Computed values

Task: estimate the G0W0@HSE06 with spin-orbit coupling result for trigonal Mg₂Ga₂Te₅ (P-3m1, No. 164).
Answer: E_inv (G0W0, negative for inverted bands) 0.90 eV and G0W0 class margin 0.90 eV

Q: What does G0W0@HSE06 with spin-orbit coupling give for rhombohedral CaSnTe₂ (R-3m, No. 166)?
A: The E_inv (G0W0, negative for inverted bands) is 1.58 eV and the G0W0 class margin is 1.58 eV.

Task: estimate the G0W0@HSE06 with spin-orbit coupling result for orthorhombic Rb₂PtAs₂ (Cmcm, No. 63).
Answer: E_inv (G0W0, negative for inverted bands) 1.53 eV and G0W0 class margin 1.53 eV

Q: What does G0W0@HSE06 with spin-orbit coupling give for monoclinic LaBiOS₂?
A: The E_inv (G0W0, negative for inverted bands) is 0.98 eV and the G0W0 class margin is 0.98 eV.

Task: estimate the G0W0@HSE06 with spin-orbit coupling result for rhombohedral Bi₂Sn₃Te₆ (R-3m, No. 166).
Answer: E_inv (G0W0, negative for inverted bands) 0.05 eV and G0W0 class margin 0.05 eV

Task: estimate the G0W0@HSE06 with spin-orbit coupling result for half-Heusler LaPdBi.
Answer: E_inv (G0W0, negative for inverted bands) 0.73 eV and G0W0 class margin 0.73 eV

Q: What does G0W0@HSE06 with spin-orbit coupling give for orthorhombic zirconium diarsenide (Pnma, No. 62)?
A: The E_inv (G0W0, negative for inverted bands) is -0.17 eV and the G0W0 class margin is 0.17 eV.

Q: What does G0W0@HSE06 with spin-orbit coupling give for Rb2Pb2Te3 (C2/c)?
A: The E_inv (G0W0, negative for inverted bands) is 1.38 eV and the G0W0 class margin is 1.38 eV.